Computed values

Crystal, Space group, Case, Functional, Calculated band gap [eV]
YCd2SbO6, R3, +0.75% shear strain between [0001] and [11-20], ωB97X, 8.48
Nb2W5, R-3m, "+1% biaxial strain in the (0001) plane, other dimensions held", r2SCAN+SOC, 0.00